First-principles data

clean Ru(0001) surface, Cl atom (bonded to 3 Ru of the surface; one of 2 alike) of the adsorbed product of the step MoO2Cl* → MoO2* + Cl* (earlier: MoO2Cl2 dissociates at its bond to Cl), coverage 0.99 per nm² / r2SCAN+rVV10 (remark: the product may have lower forms) / shortest bond length Cl-Ru (to the surface) 2.43 Å / longest bond length Cl-Ru (to the surface) 2.49 Å / height above the adsorbate-free surface's top heavy atom 1.9 Å
gas-phase dissociation Ir(EtCp)(C2H4) → Ir(C2H4) + EtCp / r2SCAN-D4//ωB97X-D3(BJ) (remark: not checked against measurements) / bond dissociation energy at 0 K 3.90 eV
gas-phase dissociative electron attachment e⁻ + ZnH(OtBu) → ZnH + OtBu⁻ / B2GP-PLYP-D3(BJ)//ωB97X-D3(BJ) (remark: not checked against measurements) / thermochemical threshold energy at 0 K 2.08 eV
aqueous-phase [CrCl2(OH)(H2O)3], octahedral, quartet / ωB97M-V/SMD//B3LYP-D4 with no outer waters / intrinsic atomic orbital charge on Cr 1.39 e / mean intrinsic atomic orbital charge per Cl ligand -0.65 e / intrinsic atomic orbital charge on the hydroxide ligand -0.57 e / mean intrinsic atomic orbital charge per water ligand 0.16 e / intrinsic atomic orbital charge on the most positive H 0.440 e / spin population on Cr 2.92
reaction AlH(CH3)2F* + IrF5* → Ir(CH3)F5* + AlH(CH3)F* on the Al/Ir-terminated IrAl(110) surface / rev-vdW-DF2 (remark: this method puts whole depositions too far uphill; a bond is so stretched that an adsorbate may be little more than its pieces) / reaction energy (each species adsorbed separately) 0.94 eV
polar dissociation of an isolated Ru(CO)4(N2) molecule to Ru(CO)3(N2)⁻ and CO⁺ by electron impact / B2GP-PLYP-D3(BJ)//ωB97X-D3(BJ) (remark: not checked against measurements) / thermochemical threshold energy at 0 K 13.57 eV
amorphous InGaO_x (In/Ga = 1/1), O atom (bonded to 1 In and 2 Ga at 1.86 to 2.09 Å), defect-free, quenched sample 3 / r2SCAN (remark: such values missed their lab check; a learned potential made the glass; the sign means little, as η is near 1) / quadrupole coupling C_Q of ¹⁷O -3.94 MHz / field-gradient asymmetry η 0.95
HO2⁻-mediated Si–H bond oxidation of the Si model cluster Si(SiH3)F2–H in water, 3 further explicit waters, etchant at 1 mol/L, multistep oxidation / ωB97M-V/SMD//B3LYP-D4 (remark: this method missed its lab check; probably too high, as this functional overestimates saddles with a long O-O bond) / electronic energy of the second transition state relative to the separated reactants (H-O forms, Si-H breaks, O-O breaks and H transfer) -31.5 kJ/mol
gaseous GaH(OiPr)⁺, singlet, cation of: hydrido(isopropoxo)gallium / ωB97X-D3(BJ) / Ga-H distance (center to ligand) 1.513 Å / Ga-O distance 1.704 Å / H-Ga-O angle 172 degrees
a-SiCN:H with 39 at.% H (modeled as Si36N22C28H54), reaction Si-CH3 + H2S → Si-SH + CH4 of one molecule with one Si-CH3 bond, mean over 3 typical bonds / r2SCAN on r2SCAN+rVV10 geometries (remark: the same calculation in r2SCAN+rVV10 missed its lab check on reaction energies; the glass is a bond-switching model) / reaction energy (from the free gas and the empty glass, with the by-product removed to the gas, negative if favourable) -0.80 eV
clean Mo(110) surface, bis(tert-butylimido)bis(dimethylamido)molybdenum adsorbed on a full inhibitor layer of butylphosphonic acid (bound by BuPO3H2 → PC4H10O3* + ½ H2; 5.9 per nm²), less one molecule per cell,, 1.54 nm² cell / r2SCAN+rVV10 (remark: the reference layer relaxed to a lower form) / shortest distance from the molecule's H to an inhibitor's H 2.22 Å / height of the precursor's Mo above the undisturbed layer's top heavy atom 3.9 Å / net Bader charge of the adsorbed molecule 0.01 e
amorphous SiO2 with 4.1 OH per 100 Å² of surface, trimethylaluminium adsorbed on a full inhibitor layer of bis(dimethylamino)dimethylsilane (bound by SiMe2(NMe2)2 + H* → SiC4H12N* + C2H7N; 2.1 per nm²), 1.45 nm² cell, gas at 10 Pa / transition-state theory on rev-vdW-DF2//r2SCAN+rVV10 (remark: not checked against measurements; one patch of a glass that a learned potential made; the slab has a lower form; with estimated vibrations) / log10 of the equilibrium fractional coverage by the intact molecule, ignoring reactions (250 °C) -4.0
amorphous InGaO_x (In/Ga = 2/1), Ga atom (bonded to 4 O; to 5 O without the defect; 3.57 Å from the defect) at interstitial H (charge +1; as a hydroxyl; nearest metals In at 2.6 Å, In at 2.6 Å, In at 2.9 Å, In at 3.2 Å and Ga at 3.4 Å) / r2SCAN (remark: not checked against measurements; a learned potential made the glass; without the cell's charged background, about 0.2 eV higher per unit of positive charge; with the core hole its sign may differ) / initial-state Ga 1s binding-energy shift (relative to its element's mean in the defect-free film) 0.49 eV / initial-state Ga 1s binding-energy shift (relative to the same atom without the defect) 0.06 eV
bare NiSi(010), in the setting Pnma, whose b is the shortest axis, C atom (in C8H13Pt; bonded to 3 H and Pt; C-Pt 2.06 Å) of reacted Pt(MeCp)Me3 (split into C8H13Pt (on Si) and CH3 (on Si)), coverage 0.89 per nm² / r2SCAN ΔSCF on r2SCAN+rVV10 geometries (remark: not checked against measurements; the thin slab distorts; the surface is metastable, as it has a lower form; other products may be lower) / core-level C 1s binding-energy shift (relative to C bonded to 3 H and Pt in gaseous Pt(MeCp)Me3, after adding the adsorbate-free surface's work function) -0.48 eV / initial-state part of the C 1s shift (relative to C bonded to 3 H and Pt in gaseous Pt(MeCp)Me3, after adding the adsorbate-free surface's work function) 1.59 eV / final-state (screening) part of the C 1s shift (relative to C bonded to 3 H and Pt in gaseous Pt(MeCp)Me3, after adding the adsorbate-free surface's work function) -2.07 eV
zinc-blende AlP (space group F-43m), O on P's site / r2SCAN (remark: this charge state isn't settled) / distance from the O atom to its nearest neighbour, Al (charge 0) 1.93 Å / displacement of the O atom from the lattice site (charge 0) 0.57 Å / distance from the O atom to its nearest neighbour, Al (charge -1) 1.85 Å / displacement of the O atom from the lattice site (charge -1) 0.80 Å
initially bare RuAl(110), after adsorbing 12.0 Br per nm², reaction HBr(g) → Br(surface) + 1/2 H2(g), 1.00 nm² cell / RPBE//r2SCAN+rVV10 (remark: r2SCAN+rVV10 missed its lab check; a rebuilt layer, which a real surface needn't reach; r2SCAN+rVV10's magnetism here may be an artefact) / mean reaction energy (from zero up to this coverage) -0.64 eV
V_N defect in the interface region of Si3N4 on Si(001), 0.2 Å into the amorphous Si3N4 from interface 2, at a site bonded to 3 Si / HSE06 (remark: one site in one model; one charge is only metastable; a nearby site is lower; a lower state of another sort isn't counted; this method missed its lab check) / transition level above valence band of Si (+2/+1) -0.01 eV / transition level below conduction band of Si (+2/+1) 1.13 eV / transition level above valence band of amorphous Si3N4 (+2/+1) 1.43 eV / transition level below conduction band of amorphous Si3N4 (+2/+1) 3.01 eV
iridium (space group Fm-3m), substitutional Pt on the Ir site at the 1/2⟨110⟩ edge dislocation, Burgers vector 1/2⟨110⟩, line along ⟨112⟩, glide plane (111), one defect per 9.4 Å of line / RPBE on PBEsol geometries (remark: the same calculation in r2SCAN missed its lab check in other metals) / binding energy to the dislocation (positive if they attract) 0.36 eV
the gas-phase dissociative ionization e⁻ + In(vinyl)2 → In(vinyl)⁺ + C2H3 + 2 e⁻ / r2SCAN-D4//ωB97X-D3(BJ) (remark: not checked against measurements) / thermochemical threshold energy at 0 K 8.71 eV
gas-phase ion-pair process e⁻ + GeCl3(NCO) → GeCl3⁺ + NCO⁻ + e⁻ / r2SCAN-D4//ωB97X-D3(BJ) (remark: not checked against measurements) / thermochemical threshold energy at 0 K 8.93 eV
intermediate INT1 of aqueous-phase Si–N bond scission by OH⁻ in the Si3N4 model cluster Si(NHSiH3)2F-NHSiH3, 3 further explicit waters, etchant at 1 mol/L, associative path; at this point: adduct / B3LYP-D4/C-PCM / Si-N distance (bond to the leaving group) 1.744 Å / Si-O distance (new bond) 1.793 Å / angle between the new bond and the bond to the leaving group 91 degrees
hydroxylated monoclinic-phase ZrO2 (-111), bridging OH site density 4.5 per nm², reaction O-H* + O-Hf(C5H5)(NMe2)2* → (O)2Hf(C5H5)(NMe2)* + HNMe2 (later ligand exchange; following O-H* + HfCp(NMe2)3 → O-Hf(C5H5)(NMe2)2* + HNMe2; the grafted Hf is bonded to two O of the surface), 1.33 nm² cell / RPBE//r2SCAN+rVV10 (remark: not checked against measurements) / reaction energy (to the separated products) -0.70 eV / reaction energy (to the separated products, at the best site found) -1.07 eV / reaction energy (to the adsorbed products, before desorption) -0.14 eV / desorption energy of the gaseous product -0.57 eV
gaseous GaOBr⁻, doublet, anion of: bromooxogallium / ωB97X-D3(BJ) / Hirshfeld charge on the Ga atom 0.08 e / Hirshfeld charge on the O atom -0.65 e / Hirshfeld charge on the Br atom -0.43 e / Hirshfeld spin population on the Ga atom 0.55 / Hirshfeld spin population on the O atom 0.29 / Hirshfeld spin population on the Br atom 0.15
silicon, lattice vacancy neighboring a substitutional Se dopant (v(Si)–Se(Si)), charge +1, spin 1/2, about Cs symmetry, nucleus: Se with 3 Si at 2.43 to 2.44 Å, part of the defect, 3.9 Å from the atom with the most spin / HSE06 (remark: rough, as it's sensitive to the k-mesh; the isotropic part lacks core polarization; in a test radical the isotropic part was over 25% off the all-electron value) / isotropic ⁷⁷Se hyperfine coupling a 16.3 MHz / axial ⁷⁷Se hyperfine coupling b (A∥ = a + 2b) 0.84 MHz
aqueous [WO2(C6H5O3)(OH)(H2O)], octahedral, singlet, ligand bound by 1 carbonyl O and 1 phenolic O; ligand, in any protonation state: maltolate / ωB97M-V/SMD//B3LYP-D4 with 12 explicit outer waters / total intrinsic atomic orbital charge on the outer waters 0.04 e
non-crystalline InGaZnO4, O vacancy (charge +1; the missing O was bonded to 2 In and 2 Zn; nearest metals Zn at 1.9 Å, In at 2.1 Å, In at 2.4 Å, Ga at 3.0 Å and Zn at 3.4 Å) / r2SCAN (remark: not checked against measurements; a learned potential made the glass; it may ionize in a larger cell; this form is never the stable one in HSE06) / standard deviation of the whole ESR pattern from In, Ga and H hyperfine splittings 185.5 mT / standard deviation of the whole ESR pattern from In, Ga and H hyperfine splittings (without the nucleus that adds most) 24.2 mT / participation ratio of the spin (as a share of a cell of about 170 atoms) 0.067
single gas-phase pair of neutral Ne and Cl atoms, lowest electronic state found, relative to the separate atoms / scalar-relativistic PBE0 (remark: not checked against measurements) / interaction energy (1.5 Å apart) 6.182 eV / interaction energy (1.6 Å apart) 4.269 eV / interaction energy (1.8 Å apart) 1.973 eV / interaction energy (2 Å apart) 0.887 eV / interaction energy (2.2 Å apart) 0.389 eV / interaction energy (2.4 Å apart) 0.163 eV
single gas-phase pair of neutral Cl and Os atoms, lowest electronic state found, relative to the separate atoms / scalar-relativistic ωB97M-V (remark: not checked against measurements) / interaction energy (0.3 Å apart) 7520.9 eV / interaction energy (0.35 Å apart) 5036.2 eV / interaction energy (0.4 Å apart) 3483.3 eV / interaction energy (0.45 Å apart) 2454.5 eV / interaction energy (0.5 Å apart) 1764.8 eV / interaction energy (0.6 Å apart) 975.2 eV
an As dangling bond (backed by one As, one Ga and one In) near the interface of Al2O3 on As-terminated In0.5Ga0.5As(001), 0.9 Å into the In0.5Ga0.5As from interface 1, the upper As-terminated (001) face of In0.5Ga0.5As against Al2O3 / HSE06 (remark: one site in one model; the carrier is trapped on other atoms nearby; this method failed its lab check on Si and SiC) / vertical level above valence band of In0.5Ga0.5As (charge 0 to -1) 0.70 eV / relaxation energy after the vertical transition (charge 0 to -1) 0.55 eV / vertical level above valence band of In0.5Ga0.5As (charge -1 to 0) -0.29 eV / relaxation energy after the vertical transition (charge -1 to 0) 0.43 eV / mass-weighted displacement ΔQ between the charge states (0/-1) 6.4 amu^½ Å
a-In–Ga–Zn–O with cation ratio In:Ga:Zn = 1:1:4, Zn atom (with a share of the trapped electrons; neighbours O at 2.03, 2.03 and 2.04 Å; nearest metal Zn at 2.67 Å; 1.66 Å from the defect) at an O vacancy holding one H (charge -1; as H on metal; the missing O was bonded to 1 Ga and 2 Zn; nearest metals Zn at 1.6 Å, Zn at 1.7 Å, Zn at 2.1 Å, Zn at 2.2 Å and Zn at 3.3 Å) / r2SCAN (remark: a learned potential made the glass; it may ionize in a larger cell; metals trap two of the electrons, and in HSE06 such forms are almost never as stable as charge +1; includes a lasting rearrangement of the glass) / gain of s electrons in the atom's sphere (relative to the same atom without the defect) 0.05
the aqueous cleavage of the Hf-O bond of Hf(OH)3-OHf(OH)3 (a cluster model of HfO2) by oxalic acid, 3 further explicit waters, etchant at 1 mol/L, a path on which the metal first binds the new group / r2SCAN-D4/SMD//B3LYP-D4 (remark: this method missed its lab check; no saddle was found, so a constrained structure stands in for it; includes the metal's uptake of water; the metal may hold too few waters; forms with a further bridge, which can be much lower, were left out) / Gibbs energy of the third transition state relative to the separated reactants (Hf-O breaks, 25 °C) -89.4 kJ/mol
a-In–Ga–Zn–O with cation ratio In:Ga:Zn = 2:1:2, O atom (neighbours Zn at 2.02 Å (which has 3 O), In at 2.19 Å (6 O), In at 2.22 Å (5 O), In at 2.24 Å (6 O); 3.19 Å from the defect) at interstitial H (charge -1; as H on metal; nearest metals Zn at 1.6 Å, Ga at 1.8 Å, In at 3.0 Å, Zn at 3.5 Å and In at 3.5 Å) / r2SCAN (remark: such values missed their lab check; a learned potential made the glass; usually not the lowest form at this charge; includes a lasting rearrangement of the glass) / quadrupole coupling C_Q of ¹⁷O 1.98 MHz / field-gradient asymmetry η 0.69